With DFT-HSE06, we obtain for ordered Sn₀.₂₅Ge₀.₅Si₀.₂₅O₂ in P4̄, #81 a calculated energy gap of 5.08 eV.
With BEEF-vdW, we obtain for BaLaCuS₂Se in Cmcm, #63 ((100)-plane biaxial strain: -1.5%) a calculated energy gap of 1.57 eV.
With MS1, we obtain for antimony selenoiodide in P6₃mc, #186 a calculated energy gap of 1.39 eV. Experiment gives SbSeI (SbSI type, Pnma) a band gap of 1.61 eV.
Calculations on In₂ZrCl₆ in P3̄1m, #162 (at p = 4.5 GPa) with LDA (VWN) yield a calculated energy gap of 1.34 eV.
With LDA (VWN), we obtain for Ta₂W₃C₂N₃ in Amm2, #38 a calculated energy gap of 0.00 eV.
Calculations on CoRuCuAl₂ in P4mm, #99 with DFT-HSE06 yield a calculated energy gap of 0.00 eV.
Calculations on ilmenite CdSnO3 in R-3 (+2.4% uniaxial strain along [1-100], other dimensions held) with GW (G₀W₀@HSE06) yield a calculated energy gap of 2.88 eV. Experimentally, unstrained CdSnO3 (ilmenite, R-3) has a band gap of 3.07 eV.
With DFT-HSE06, we obtain for ordered Hf₀.₅Ti₀.₅ZrO in P1, #1 (at p = 6 GPa) a calculated energy gap of 0.00 eV.